| formula | symmetry | system | functional | remark | result |
|---|---|---|---|---|---|
| baddeleyite-type hafnia | - | Ni dopant on a Hf site, lowest-energy configuration for each charge state | HSE | the supercell may bias an open shell's anisotropy; not checked against measurements | algebraically smallest eigenvalue of Pij, the elastic dipole tensor, in the -2 charge state with EF at the valence-band edge (positive if the crystal expands) -3.5 eV; middle eigenvalue of the elastic dipole tensor, charge state -2, EF at the valence band maximum (positive for lattice expansion) -0.6 eV; elastic dipole tensor, max. principal value (q = -2, EF at VBM, > 0 for expansion) 7.8 eV |
| MgO | Fm-3m | Cr on Mg's site, in its lowest form at each charge | HSE | the supercell may bias an open shell's anisotropy; not checked against measurements | algebraically smallest eigenvalue of Pij, the elastic dipole tensor, in the +2 charge state with EF at the valence-band edge (positive if the crystal expands) 0.6 eV; middle eigenvalue of the elastic dipole tensor, charge state +2, EF at the valence band maximum (positive for lattice expansion) 0.6 eV; elastic dipole tensor, max. principal value (q = +2, EF at VBM, > 0 for expansion) 1.1 eV |
| β-Ga2O3 | C2/m | P on O's site, in its lowest form at each charge | DD-r2SCAN | not checked against measurements | algebraically smallest eigenvalue of Pij, the elastic dipole tensor, in the +1 charge state with EF at the valence-band edge (positive if the crystal expands) 8.8 eV; middle eigenvalue of the elastic dipole tensor, charge state +1, EF at the valence band maximum (positive for lattice expansion) 22.8 eV; elastic dipole tensor, max. principal value (q = +1, EF at VBM, > 0 for expansion) 23.3 eV |
| hexagonal lanthana | P3̄m1 | Hf interstitial, at the global minimum of its migration energy profile | r²SCAN | not checked against measurements | algebraically smallest eigenvalue of Pij, the elastic dipole tensor, in the +4 charge state with EF at the valence-band edge (positive if the crystal expands) 11.2 eV; middle eigenvalue of the elastic dipole tensor, charge state +4, EF at the valence band maximum (positive for lattice expansion) 12.4 eV; elastic dipole tensor, max. principal value (q = +4, EF at VBM, > 0 for expansion) 39.8 eV |
| alpha-titanium | P6₃/mmc | Sn–vacancy pair (v_Ti–Sn_Ti), at the global minimum of its migration energy profile | RPBE | a rival form or path lies close; the same calculation in PBEsol missed its lab check | minimum principal component of the elastic dipole tensor (positive = expansive) -2.9 eV; middle principal value of the elastic dipole tensor Pij (positive = expands the crystal) -1.3 eV; maximum eigenvalue of the elastic dipole tensor Pij (positive = expansive) -0.9 eV |
| HfZrO₄ (HZO) | Pc | vacancy–F complex (v_O–F_O), atomically ordered alloy, global-minimum geometry for each charge state q | DD-r2SCAN | not checked against measurements | algebraically smallest eigenvalue of Pij, the elastic dipole tensor, in the +1 charge state with EF at the valence-band edge (positive if the crystal expands) -5.6 eV; middle eigenvalue of the elastic dipole tensor, charge state +1, EF at the valence band maximum (positive for lattice expansion) -3.2 eV; elastic dipole tensor, max. principal value (q = +1, EF at VBM, > 0 for expansion) 2.6 eV |
| α-quartz GeO2 | P3121 | vacancy of Ge, in its lowest form at each charge | HSE | depends on the cell's size; not checked against measurements | algebraically smallest eigenvalue of Pij, the elastic dipole tensor, in the 0 charge state (positive if the crystal expands) -22.3 eV; P2 (q = 0), elastic dipole tensor eigenvalue with P1 ≤ P2 ≤ P3 (positive for expansion) 2.6 eV; elastic dipole tensor, max. principal value (q = 0, > 0 for expansion) 7.3 eV |
| 4H-SiC | P63mc | P on Si's site next to interstitial H, in its lowest form at each charge | DD-r2SCAN | the pair may not be bound; not checked against measurements | algebraically smallest eigenvalue of Pij, the elastic dipole tensor, in the +2 charge state with EF at the valence-band edge (positive if the crystal expands) -5.7 eV; middle eigenvalue of the elastic dipole tensor, charge state +2, EF at the valence band maximum (positive for lattice expansion) 0.2 eV; elastic dipole tensor, max. principal value (q = +2, EF at VBM, > 0 for expansion) 4.5 eV |
| baddeleyite (zirconium dioxide) | - | Te dopant on an O site, lowest-energy configuration for each charge state | r²SCAN | the supercell may bias an open shell's anisotropy; not checked against measurements | algebraically smallest eigenvalue of Pij, the elastic dipole tensor, in the -1 charge state with EF at the valence-band edge (positive if the crystal expands) 7.7 eV; middle eigenvalue of the elastic dipole tensor, charge state -1, EF at the valence band maximum (positive for lattice expansion) 19.2 eV; elastic dipole tensor, max. principal value (q = -1, EF at VBM, > 0 for expansion) 38.2 eV |
| InGaZnO₄ (IGZO) | P2/m | Au dopant on a Ga site, cation-ordered cell, minimum-energy defect configuration for every charge state | DD-r2SCAN | not checked against measurements | algebraically smallest eigenvalue of Pij, the elastic dipole tensor, in the 0 charge state (positive if the crystal expands) 6.3 eV; P2 (q = 0), elastic dipole tensor eigenvalue with P1 ≤ P2 ≤ P3 (positive for expansion) 8.8 eV; elastic dipole tensor, max. principal value (q = 0, > 0 for expansion) 16.6 eV |
| diamond cubic silicon | Fd3̄m | substitutional Ni, lowest-energy configuration for each charge state | r²SCAN | - | algebraically smallest eigenvalue of Pij, the elastic dipole tensor, in the +1 charge state with EF at the valence-band edge (positive if the crystal expands) -7.0 eV; middle eigenvalue of the elastic dipole tensor, charge state +1, EF at the valence band maximum (positive for lattice expansion) -6.2 eV; elastic dipole tensor, max. principal value (q = +1, EF at VBM, > 0 for expansion) 1.2 eV |
| θ-TaN | P-6m2 | H on N's site | RPBE | a doubtful electronic state; not checked against measurements | minimum principal component of the elastic dipole tensor (positive = expansive) -1.6 eV; middle principal value of the elastic dipole tensor Pij (positive = expands the crystal) 1.4 eV; maximum eigenvalue of the elastic dipole tensor Pij (positive = expansive) 8.9 eV |
| alpha-aluminum oxide | - | As dopant on an O site, lowest-energy configuration for each charge state | HSE | the supercell may bias an open shell's anisotropy; not checked against measurements | algebraically smallest eigenvalue of Pij, the elastic dipole tensor, in the 0 charge state (positive if the crystal expands) 18.8 eV; P2 (q = 0), elastic dipole tensor eigenvalue with P1 ≤ P2 ≤ P3 (positive for expansion) 33.3 eV; elastic dipole tensor, max. principal value (q = 0, > 0 for expansion) 42.8 eV |
| face-centered cubic iridium | - | Zn–vacancy pair (v_Ir–Zn_Ir), at the global minimum of its migration energy profile | RPBE | the same calculation in PBEsol missed its lab check | minimum principal component of the elastic dipole tensor (positive = expansive) -11.5 eV; middle principal value of the elastic dipole tensor Pij (positive = expands the crystal) -11.3 eV; maximum eigenvalue of the elastic dipole tensor Pij (positive = expansive) -9.6 eV |
| Mo | Im-3m | Zr on Mo's site next to a vacancy of Mo, in the lowest form on its migration path | r²SCAN | the same calculation in PBEsol missed its lab check | minimum principal component of the elastic dipole tensor (positive = expansive) -4.0 eV; middle principal value of the elastic dipole tensor Pij (positive = expands the crystal) 1.1 eV; maximum eigenvalue of the elastic dipole tensor Pij (positive = expansive) 1.1 eV |
| wurtzite aluminum nitride | - | vacancy–C complex (v_Al–C_N), lowest-energy configuration for each charge state | DD-r2SCAN | the pair may not be bound; not checked against measurements | algebraically smallest eigenvalue of Pij, the elastic dipole tensor, in the -3 charge state with EF at the valence-band edge (positive if the crystal expands) -8.2 eV; middle eigenvalue of the elastic dipole tensor, charge state -3, EF at the valence band maximum (positive for lattice expansion) 23.7 eV; elastic dipole tensor, max. principal value (q = -3, EF at VBM, > 0 for expansion) 28.7 eV |